Computed values

With r2SCAN+rVV10, we obtain for one H2O molecule on free-standing monolayer 1H-MoS2 with two S vacancies, one in each face and as close as they can be (dissociated and chemisorbed) (remark: one such state, which may not be the lowest) a max. atomic displacement (sheet) of 0.15 Å and a net magnetic moment of 2 Bohr magnetons.
With r2SCAN+rVV10, we obtain for one Kr atom on free-standing monolayer h-BN with a ten-atom hole (two fused rings) whose 8 rim atoms each carry one H (the relaxed defect's two sides differ, and one is called the upper, at the transition state for passing through) a max. atomic displacement (sheet) of 1.43 Å, a sheet deformation energy of 0.27 eV and a net magnetic moment of 0.00 Bohr magnetons.